Relaxed structures from a DFT study of Ru substituting for Si at the Σ9 (221)[1-10] symmetric tilt grain boundary in fluorite CoSi2

They can include metastable forms and reference structures, such as a clean host or a free molecule. Learned potentials proposed many of the starting structures, and made any amorphous part.

A slab (Co84RuSi167), relaxed in r2SCAN with the first 42 atoms held:
252
Lattice="11.276 0 0 0 11.276 0 0 0 37.57" pbc="T T F"
Si 0.838 6.887 16.794
Si 4.597 6.887 16.794
Si 8.356 6.887 16.794
Si 2.748 1.218 16.913
Si 6.507 1.218 16.913
Si 10.266 1.218 16.913
Co 0.875 2.453 17.428
Co 4.633 2.453 17.428
Co 8.392 2.453 17.428
Si 2.754 3.601 17.701
Si 6.513 3.601 17.701
Si 10.271 3.601 17.701
Si 0.875 9.292 17.97
Si 4.634 9.292 17.97
Si 8.392 9.292 17.97
Co 2.731 10.625 18.199
Co 6.49 10.625 18.199
Co 10.249 10.625 18.199
Si 0.838 0.519 18.541
Si 4.596 0.519 18.541
Si 8.355 0.519 18.541
Si 1.045 6.157 19.025
Si 4.804 6.157 19.025
Si 8.562 6.157 19.025
Co 2.91 4.987 19.367
Co 6.669 4.987 19.367
Co 10.427 4.987 19.367
Si 1.008 3.654 19.596
Si 4.766 3.654 19.596
Si 8.525 3.654 19.596
Si 2.888 9.239 19.865
Si 6.646 9.239 19.865
Si 10.405 9.239 19.865
Co 1.008 8.091 20.138
Co 4.767 8.091 20.138
Co 8.525 8.091 20.138
Si 2.893 6.856 20.653
Si 6.652 6.856 20.653
Si 10.41 6.856 20.653
Si 1.044 1.249 20.772
Si 4.803 1.249 20.772
Si 8.562 1.249 20.772
Si 2.747 5.026 6.491
Si 6.506 5.026 6.491
Si 10.264 5.026 6.491
Co 0.867 6.33 6.803
Co 4.626 6.33 6.803
Co 8.384 6.33 6.803
Si 2.747 7.517 7.316
Si 6.506 7.517 7.316
Si 10.264 7.517 7.316
Si 0.867 1.934 7.373
Si 4.625 1.934 7.373
Si 8.384 1.934 7.373
Co 2.745 3.152 7.701
Co 6.504 3.152 7.701
Co 10.263 3.152 7.701
Si 0.866 4.428 8.098
Si 4.625 4.428 8.098
Si 8.383 4.428 8.098
Si 2.746 10.048 8.156
Si 6.504 10.048 8.156
Si 10.263 10.048 8.156
Co 0.866 11.251 8.526
Co 4.624 11.251 8.526
Co 8.383 11.251 8.526
Si 2.745 1.253 8.993
Si 6.504 1.253 8.993
Si 10.262 1.253 8.993
Si 0.868 6.911 9.007
Si 4.627 6.911 9.007
Si 8.385 6.911 9.007
Co 2.747 8.15 9.487
Co 6.506 8.15 9.487
Co 10.264 8.15 9.487
Si 2.745 3.78 9.894
Si 6.504 3.78 9.894
Si 10.262 3.78 9.894
Si 0.866 9.401 9.897
Si 4.625 9.401 9.897
Si 8.384 9.401 9.897
Co 0.865 5.034 10.329
Co 4.624 5.034 10.329
Co 8.382 5.034 10.329
Si 0.863 0.622 10.74
Si 4.622 0.622 10.74
Si 8.38 0.622 10.74
Si 2.743 6.266 10.802
Si 6.502 6.266 10.802
Si 10.26 6.266 10.802
Co 2.741 1.882 11.198
Co 6.5 1.882 11.198
Co 10.259 1.882 11.198
Si 0.861 3.139 11.652
Si 4.62 3.139 11.652
Si 8.378 3.139 11.652
Si 2.74 8.772 11.697
Si 6.499 8.772 11.698
Si 10.257 8.772 11.697
Co 0.861 10.03 12.105
Co 4.62 10.03 12.105
Co 8.379 10.03 12.105
Si 2.74 0.003 12.517
Si 6.499 0.003 12.517
Si 10.258 0.003 12.517
Si 0.86 5.643 12.553
Si 4.619 5.643 12.553
Si 8.377 5.643 12.553
Co 2.738 6.888 13.025
Co 6.497 6.888 13.025
Co 10.256 6.888 13.025
Si 2.738 2.521 13.41
Si 6.496 2.521 13.41
Si 10.255 2.521 13.41
Si 0.857 8.157 13.439
Si 4.616 8.157 13.439
Si 8.374 8.157 13.439
Co 0.856 3.773 13.886
Co 4.615 3.773 13.886
Co 8.374 3.773 13.886
Si 0.859 10.638 14.316
Si 4.617 10.639 14.316
Si 8.376 10.639 14.316
Si 2.734 5.018 14.364
Si 6.492 5.019 14.365
Si 10.251 5.019 14.365
Co 2.738 0.628 14.717
Co 6.496 0.628 14.717
Co 10.255 0.628 14.717
Si 0.858 1.862 15.167
Si 4.616 1.862 15.167
Si 8.375 1.862 15.166
Si 2.727 7.504 15.214
Si 6.485 7.504 15.214
Si 10.244 7.504 15.214
Co 0.852 8.763 15.686
Co 4.61 8.763 15.686
Co 8.369 8.763 15.686
Si 2.732 10.017 16.049
Si 6.491 10.017 16.049
Si 10.25 10.016 16.049
Si 0.854 4.34 16.06
Si 4.613 4.34 16.06
Si 8.372 4.34 16.06
Co 2.722 5.629 16.667
Co 6.481 5.63 16.668
Co 10.239 5.629 16.668
Co 2.921 11.267 20.895
Co 6.679 11.267 20.899
Co 10.439 11.266 20.9
Si 2.908 4.375 21.517
Si 6.67 4.379 21.519
Si 10.424 4.379 21.519
Si 1.031 9.975 21.51
Si 4.79 9.976 21.509
Si 8.548 9.977 21.511
Co 1.028 3.124 21.879
Co 4.794 3.124 21.879
Co 8.55 3.123 21.884
Si 2.917 1.869 22.338
Si 6.678 1.862 22.359
Si 10.433 1.861 22.359
Si 1.027 7.501 22.399
Si 4.785 7.501 22.399
Si 8.544 7.501 22.4
Co 2.907 6.263 22.842
Co 6.665 6.269 22.849
Co 10.424 6.269 22.849
Si 8.546 5.003 23.246
Si 2.913 10.653 23.196
Si 6.673 10.652 23.202
Si 10.428 10.651 23.202
Si 1.027 4.999 23.251
Si 4.79 4.999 23.251
Co 1.035 9.408 23.689
Co 4.792 9.409 23.688
Co 8.551 9.409 23.689
Si 1.031 2.514 24.123
Si 4.798 2.514 24.122
Si 8.553 2.517 24.133
Si 2.914 8.146 24.156
Si 6.674 8.153 24.168
Si 10.427 8.153 24.169
Co 2.914 1.255 24.518
Co 6.673 1.238 24.553
Co 10.432 1.237 24.554
Si 2.913 5.621 25.033
Si 1.029 11.267 25.027
Si 4.802 11.267 25.026
Si 8.553 11.266 25.036
Si 6.668 5.653 25.053
Si 10.436 5.653 25.053
Co 1.034 4.381 25.459
Co 4.796 4.381 25.458
Co 8.553 4.407 25.454
Si 2.917 3.133 25.891
Si 6.683 3.138 25.858
Si 10.425 3.138 25.859
Si 1.029 8.777 25.916
Si 4.802 8.777 25.915
Si 8.553 8.779 25.918
Co 2.917 7.479 26.36
Co 6.673 7.532 26.393
Co 10.436 7.532 26.393
Si 2.918 0.641 26.672
Si 6.68 0.611 26.775
Si 10.431 0.611 26.776
Si 1.031 6.247 26.816
Si 4.804 6.246 26.816
Si 8.555 6.269 26.831
Co 8.556 10.648 27.278
Co 1.059 10.661 27.269
Co 4.779 10.662 27.268
Si 2.92 9.307 27.605
Si 1.051 3.765 27.666
Si 4.784 3.765 27.666
Si 8.556 3.807 27.665
Si 6.665 9.408 27.721
Si 10.448 9.408 27.72
Co 2.919 2.461 28.094
Co 6.712 2.538 28.06
Co 10.401 2.538 28.061
Si 0.928 1.342 28.53
Si 4.91 1.34 28.529
Si 8.556 1.275 28.561
Si 2.918 6.889 28.596
Si 6.674 6.895 28.597
Si 10.438 6.894 28.596
Co 1.048 5.609 29.022
Co 4.788 5.61 29.021
Ru 2.917 0.016 29.053
Co 8.556 5.636 29.058
Si 2.919 4.363 29.414
Si 6.673 4.417 29.408
Si 10.438 4.418 29.409
Si 8.556 10.068 29.503
Si 0.958 10.03 29.56
Si 4.88 10.032 29.557
Co 2.92 8.788 29.855
Co 6.687 8.776 29.957
Co 10.425 8.776 29.956
Si 1.05 7.517 30.186
Si 4.789 7.516 30.187
Si 6.689 1.945 30.274
Si 10.424 1.944 30.274
Si 8.556 7.543 30.258
Si 2.918 2.058 30.48
Co 0.981 0.763 30.716
Co 4.855 0.763 30.715
Co 8.556 0.736 30.763
Si 6.713 10.749 31.074
Si 10.399 10.748 31.075
